Compound, Space group, System, Method, Remark, Result
NbSeS, P3m1, 2 + 2 superlattice, GFN1-xTB (tight binding), -, density of states N(E) averaged over approximately EF ± 0.4 eV 0.975 states/eV per atom
CrIr3, #221, -, WC, -, density of states N(E) averaged over approximately EF ± 0.4 eV 0.753 states/eV per atom; spin polarisation of the electronic states near the Fermi level 35.43 %; maximum spin magnetic moment on a single atom 1.555 Bohr magnetons
TiSeS, #166, 4 + 4 superlattice, r2SCAN+rVV10, -, density of states N(E) averaged over approximately EF ± 0.4 eV 0.274 states/eV per atom
Pt10SnPb, #47, 1 + 1 superlattice, MVS, -, density of states N(E) averaged over approximately EF ± 0.4 eV 0.729 states/eV per atom
VSeS, P-3m1, 4 + 4 superlattice, MS1, -, density of states N(E) averaged over approximately EF ± 0.4 eV 0.490 states/eV per atom; spin polarisation of the electronic states near the Fermi level 59.51 %; maximum spin magnetic moment on a single atom 1.225 Bohr magnetons
ordered AgAl0.5In0.5Se2, #6, 1 + 1 superlattice, LAK, -, density of states N(E) averaged over approximately EF ± 0.4 eV 0.042 states/eV per atom
Mo2AlN, #187, -, rMS-RPBEl, -, density of states N(E) averaged over approximately EF ± 0.4 eV 0.643 states/eV per atom
FeNiZn4CdAg, #25, 2 + 2 superlattice, DFT (PBEsol), -, density of states N(E) averaged over approximately EF ± 0.4 eV 0.530 states/eV per atom; spin polarisation of the electronic states near the Fermi level -26.90 %; maximum spin magnetic moment on a single atom 2.359 Bohr magnetons
Ta6GaPt, #200, -, DFT (PBEsol), -, density of states N(E) averaged over approximately EF ± 0.4 eV 1.083 states/eV per atom
CuAuNiSn2, #156, -, optPBE-vdW, -, density of states N(E) averaged over approximately EF ± 0.4 eV 0.364 states/eV per atom
Ag3Au3Sn2, #31, 2 + 2 superlattice, DFT (r2SCAN), doubtful, density of states N(E) averaged over approximately EF ± 0.4 eV 0.264 states/eV per atom
Zr2WSiGe, #26, 2 + 2 superlattice, TPSS, -, density of states N(E) averaged over approximately EF ± 0.4 eV 0.356 states/eV per atom
Ti2ZnN, #63, -, SG4, -, density of states N(E) averaged over approximately EF ± 0.4 eV 0.549 states/eV per atom
BaCaAg, Cmcm, -, optPBE-vdW, -, density of states N(E) averaged over approximately EF ± 0.4 eV 0.987 states/eV per atom
orthorhombic Ag3Sn, -, -, DFT (r2SCAN), -, density of states N(E) averaged over approximately EF ± 0.4 eV 0.260 states/eV per atom
ordered SnBiTe1.5Se1.5, #2, 2 + 2 superlattice, r2SCAN+rVV10, -, density of states N(E) averaged over approximately EF ± 0.4 eV 0.358 states/eV per atom